DFT results

1. orthorhombic As1 In2 P1 (No. 31): r2SCAN formation energy -0.38 eV per atom
2. Rb2WClI2Br3 (Fmm2): PET-MAD-S 1.6 (machine-learned potential) formation energy -1.23 eV per atom
3. InGa3PAs3 (R3m): HSE06 formation energy -0.41 eV per atom
4. monoclinic Mo3 Nb1 S8 (No. 8): MACE-MPA-0 (machine-learned potential) (remark: doubtful: it includes the strain energy of another functional's geometry) formation energy -0.89 eV per atom
5. tetragonal Pt1 Ti1 (No. 123): SCAN+rVV10 (remark: doubtful: it includes the strain energy of another functional's geometry) formation energy -1.17 eV per atom
6. Y6S3Te2Se4 (P1): MACE-MPA-0+D3(BJ) (machine-learned potential) formation energy -1.81 eV per atom
7. rhombohedral Cl6 Na1 Tl2 Y1 (No. 148): PBEsol formation energy -1.73 eV per atom
8. monoclinic Al1 As4 In7 P4 (No. 6): SOGGA11 (remark: doubtful: it includes the strain energy of another functional's geometry) formation energy -0.23 eV per atom
9. monoclinic Mo2 Se5 Te1 V1 (No. 8), 2D form, 1 layer: LDA (remark: doubtful: it includes the strain energy of another functional's geometry) formation energy -0.55 eV per atom
10. tetragonal Al1 B2 Fe2 (No. 127): PET-OMat-S (machine-learned potential) formation energy -0.35 eV per atom
11. orthorhombic Co1 Ge2 Y1 (No. 63): r2SCAN+rVV10 formation energy -0.65 eV per atom
12. cubic In3 S4 (No. 227): PBEsol formation energy -0.54 eV per atom
13. monoclinic Ge1 O8 Sc4 (No. 12): PBEsol formation energy -3.11 eV per atom
14. monoclinic Cl2 O2 W1 (No. 9), 2D form, 1 layer: rVV10 formation energy -1.76 eV per atom
15. orthorhombic B2 Ga1 P3 (No. 44): N12 (remark: doubtful: it includes the strain energy of another functional's geometry) formation energy -0.30 eV per atom
16. orthorhombic Br1 Cs2 I3 Sn1 (No. 71): AM05 (remark: doubtful: it includes the strain energy of another functional's geometry) formation energy -1.45 eV per atom
17. orthorhombic Ni3 Pt1 Si6 V2 (No. 42): PBEsol formation energy -0.40 eV per atom
18. tetragonal Se4 Ta1 (No. 124): PBEsol formation energy -0.55 eV per atom
19. monoclinic Cd2 Hg3 Se1 Te4 (No. 5): SCAN (remark: doubtful: it includes the strain energy of another functional's geometry) formation energy -0.31 eV per atom
20. rhombohedral C2 Cu1 N1 Zr4 (No. 166): r2SCAN formation energy -1.05 eV per atom
21. Zn2SiO4-V (Imma): r2SCAN+rVV10 formation energy -2.23 eV per atom; vs experimental value: Zn2SiO4 (R-3): formation enthalpy -1644 kJ/mol
22. rhombohedral C1 Mg1 N2 (No. 166): LDA (remark: doubtful: it includes the strain energy of another functional's geometry) formation energy -0.85 eV per atom; vs experimental value: formation enthalpy -60.3 kcal/mol (298 K)
23. tetragonal Al2 Cu1 Ir1 Ru2 (No. 123): LDA (remark: doubtful: it includes the strain energy of another functional's geometry) formation energy -0.35 eV per atom
24. NiAu2Zn2 (C2/m): SevenNet-l3i5 (machine-learned potential) formation energy -0.16 eV per atom
25. orthorhombic C4 S2 Sc8 Se1 Te1 (No. 44): PET-OMAD-S (machine-learned potential) formation energy -1.24 eV per atom
26. monoclinic C1 O3 Tl2 (No. 12): SevenNet-l3i5 (machine-learned potential) formation energy -1.17 eV per atom; vs experimental value: formation enthalpy -700 kJ/mol, or -1.209 eV/atom (298 K)
27. hexagonal Ge2 Hf3 Ru3 Si1 (No. 189): LDA (remark: doubtful: it includes the strain energy of another functional's geometry) formation energy -0.88 eV per atom
28. monoclinic Cd4 Hg1 Se1 Te4 (No. 8): HSE06 formation energy -0.56 eV per atom
29. orthorhombic Cd3 S3 Se2 Zn2 (No. 44): PBEsol formation energy -0.66 eV per atom
30. orthorhombic Al2 Sn2 Sr3 (No. 71): r2SCAN formation energy -0.62 eV per atom
31. cubic Co1 Ga1 Nb1 Rh1 (No. 216): PET-OMat-S (machine-learned potential) formation energy -0.39 eV per atom
32. monoclinic Ga4 S3 Se5 Zn2 (No. 6): LDA (remark: doubtful: it includes the strain energy of another functional's geometry) formation energy -0.57 eV per atom